## LiH3O2 [C2/m], +1.5% biaxial strain in the (001) plane, other dimensions held
HSE06+D3 results
remark: doubtful
hole effective mass (harmonic mean over directions): 3.584 m0

## wurtzite-derived Zn2PN3, +1.2% uniaxial strain along [100]
GLLB-SC results
hole effective mass (harmonic mean over directions): 0.873 m0

## Te2SeSO8 [#8], +1% uniaxial strain along [010], other dimensions held
DFT-r2SCAN results
hole effective mass (harmonic mean over directions): 3.406 m0
total energy per atom referenced to zero strain: 0.890 meV atom⁻¹
σ (uniaxial, tension positive): 2.281 GPa

## C10H3Br2Cl2IN2 [#1], at 2 GPa
r²SCAN+D3(BJ) results
hole effective mass (harmonic mean over directions): 4.451 m0

## Fr2PdF6 [Fm-3m]
DFT-r2SCAN results
hole effective mass (harmonic mean over directions): 3.605 m0
VRH shear modulus G: 6.60 GPa
Hill-averaged Young's modulus: 17.64 GPa
C11: 26.52 GPa
C12: 13.59 GPa

## Li2BaSiO4 [I-42m], -2% biaxial strain in the (100) plane
DFT-r2SCAN results
remark: doubtful
hole effective mass (harmonic mean over directions): 1.204 m0

## PbH3BrClF [Pnma]
r²SCAN+D3(BJ) results
hole effective mass (harmonic mean over directions): 2.674 m0

## BaSrZrTiO6 [F-43m], +4.5% uniaxial strain along [001], other dimensions held
DFT-r2SCAN results
remark: doubtful
hole effective mass (harmonic mean over directions): 1.308 m0